PBE+D3(BJ) gives SnO in #31 (under uniaxial strain of -1% in the [001] direction) a lowest ω_opt(Γ) (< 0 if imaginary) of 95.55 cm⁻¹.
DFT-LDA predicts that ZnCdTe2 in #156 (-3% biaxial strain parallel to (0001)) has a lowest ω_opt(Γ) (< 0 if imaginary) of 31.77 cm⁻¹.
GGA-PBEsol gives alpha-cristobalite SiO2 in P41212 (+0.75% shear strain between [110] and [001]) a lowest ω_opt(Γ) (< 0 if imaginary) of 33.11 cm⁻¹.
GGA-PBEsol gives PdNiSi2 in P4mm (at 1.5 GPa) a lowest ω_opt(Γ) (< 0 if imaginary) of 155.6 cm⁻¹.
PET-OMat-S (machine-learned potential) predicts that NbP in #109 (-3% biaxial strain parallel to (110)) has a lowest ω_opt(Γ) (< 0 if imaginary) of 182.6 cm⁻¹.
DFT-LDA predicts that HfS2 in #164 (at the lattice parameters of HfSe2) has a lowest ω_opt(Γ) (< 0 if imaginary) of 142.2 cm⁻¹.
GGA-PBE gives Al2NiRh in #123 (external pressure of 4.5 GPa) a lowest ω_opt(Γ) (< 0 if imaginary) of 153.7 cm⁻¹.
GGA-PBE gives TeN2 in #194 (at the lattice parameters of WN2) a lowest ω_opt(Γ) (< 0 if imaginary) of -132.1 cm⁻¹.